formula, symmetry, case, functional, total spin magnetic moment of the cell [Bohr magnetons], largest single-site spin moment (m_max) [Bohr magnetons]
H4Li2Pd, "I4/mmm, no. 139", "neutral H vacancy, 28 atoms/cell", revTPSS, 0.968, 0.340